Simulation summary

compound; method; remark; log10 of the forward rate constant in s⁻¹ at 200 °C, per site at unit coverages; log10 of the forward rate constant in s⁻¹ at 300 °C, per site at unit coverages; log10 of the forward rate constant in s⁻¹ at 400 °C, per site at unit coverages
reaction between surface-bound MoCl2 and one hydrogen adatom that leaves MoCl and HCl adsorbed on the Si-terminated (10-11) face of hexagonal MoSi2; harmonic transition-state theory on optB88-vdW//rev-vdW-DF2; "the same calculation in rev-vdW-DF2 missed its lab check on barriers; a bond is so stretched that an adsorbate may be little more than its pieces; the saddle is only one stage's, and another may be higher; the path may not begin at the reactant's pose; DFT didn't follow the whole path"; 0.2; 2.4; 4.0